DFT results

TiO2 (space group Pbcn), on the lattice of GeO2 by DFT-LDA → mean electronic relative permittivity 7.484, long-wavelength refractive index (mean over directions) 2.736; vs experiment: unstrained TiO2 (anatase, I41/amd): refractive index = 2.55 (powder); unstrained TiO2 (rutile, P42/mnm): electronic permittivity = 7.37 (weighted mean over directions)